- m-hafnium(IV) oxide, V$_\text{Hf}$ center, charge -1, spin 1/2, about C1 symmetry, nucleus: Hf with 7 O at 2.02 to 2.26 Å, 3.1 Å from the atom with the most spin: PBEsol on HSE06 geometries (remark: the state is in doubt) Voronoi spin population of the atom 0.003 electrons
- 4H-carborundum, H$_\text{i}$ center, 4H polytype, charge 0, spin 1/2, about C3v symmetry, nucleus: Si with 4 C at 1.88 to 1.90 Å, 3.65 Å from the atom with the most spin, mean of 3 alike: r2SCAN on HSE06 geometries (remark: this charge is never the stable one) Voronoi spin population of the atom 0.005 electrons
- diamond cubic elemental silicon [#227], Cr$_\text{i}$–B$_\text{Si}$, charge +1, spin 2, about Cs symmetry, nucleus: Si with 4 Si at 2.36 to 2.42 Å and 1 Cr at 2.82 Å, 2.82 Å from the atom with the most spin, mean of 2 alike: r2SCAN on HSE06 geometries Voronoi spin population of the atom 0.051 electrons
- beta-Si3N4 [P63/m], Ge on N's site, charge 0, spin 1/2, on the N site with 3 Si at a mean 1.73 Å, about C3h symmetry, nucleus: Si with 4 N at 1.71 to 1.74 Å, 4.4 Å from the atom with the most spin, mean of 6 alike: r2SCAN on HSE06 geometries (remark: this charge is never the stable one) Voronoi spin population of the atom 0.002 electrons
- zincblende SiGe, Ge$_\text{i}$ center, an ordered alloy, charge +1, spin 1/2, about Cs symmetry, nucleus: Ge with 4 Si at 2.40 to 2.43 Å, 3.18 Å from the atom with the most spin, mean of 2 alike: HSE06 (remark: this charge is never the stable one) Voronoi spin population of the atom 0.017 electrons, net s-electron spin within the atom's projector augmented-wave sphere 0.004 electrons, integrated p spin density inside the atomic PAW sphere 0.003 electrons, d-orbital spin population in the atom's PAW sphere 0.002 electrons
- α-quartz silicon(IV) oxide, C$_\text{Si}$ center, charge -1, spin 1/2, about C1 symmetry, nucleus: Si with 4 O at 1.61 to 1.63 Å, 2.63 Å from the atom with the most spin: PBEsol on HSE06 geometries (remark: this charge is never the stable one) Voronoi spin population of the atom 0.006 electrons
- cubic gallium monophosphide, Ga$_\text{i}$ center, charge 0, spin 1/2, about Cs symmetry, nucleus: P with 4 Ga at 2.35 to 2.36 Å, 5.31 Å from the atom with the most spin, mean of 2 alike: r2SCAN on HSE06 geometries (remark: this charge is never the stable one; the state is in doubt) Voronoi spin population of the atom 0.013 electrons